Formula	Space group	Method	Energy separation between the two highest valence bands [eV]
C26H36N2O10Zn	C2	r2SCAN+rVV10	0.00
Ag2MgGeTe4	I-42m	r2SCAN+rVV10	0.00
monoclinic Cs2 F8 Pb3	C2/m	r2SCAN meta-GGA	0.10
orthorhombic Ba2 Er1 In1 S5	Cmc2₁	r2SCAN+rVV10	0.00
triclinic Na1 O6 Si2 Tb1	P-1	r2SCAN meta-GGA	0.01
trigonal Ca1 Sn2 Te3	P-3m1	r2SCAN+rVV10	1.34
MgS	P42/mnm	r2SCAN meta-GGA	0.03
monoclinic Ho2 Na3 S6 Tb1	C2/m	r2SCAN meta-GGA	0.00